First-principles data

AcH2 (actinium dihydride) (space group Fm-3m) / r2SCAN / density 7.35 g/cm³ / energy above competing phases -13 meV/atom / cohesive energy 3.42 eV/atom / states at Fermi level 0.29 per eV per atom; vs experiment: density 8.35 g/cm³ (298 K)
anti-bixbyite magnesium nitride / r2SCAN / density 2.74 g/cm³ / energy above competing phases -366 meV/atom / cohesive energy 3.86 eV/atom; vs experiment: density 2.712 g/cm³ (298 K), cohesive energy 442.96 kcal/mol (enthalpy of atomisation at 298.15 K)
LaBi2Al5S12 (space group I41/acd) / r2SCAN / density 4.16 g/cm³ / energy above competing phases 17 meV/atom / cohesive energy 4.29 eV/atom
SrSnN2 (space group R-3m) / r2SCAN+rVV10 / density 6.79 g/cm³ / energy above competing phases 56 meV/atom